crystal & case & functional & remark & mean Cl-Ti ICOHP for added chlorine bonded to 2 Ti [eV] & average covalent bond order ICOBI between Cl and Ti for newly added Cl bonded to 2 Ti \\
\hline
Cl-covered TiN(100) at a coverage of 11.2 Cl atoms/nm², starting from the clean surface & lateral cell area of 0.71 nm² & r²SCAN+rVV10 & a rebuilt layer, which a real surface needn't reach; from a provisional projection & -3.18 & 0.54 \\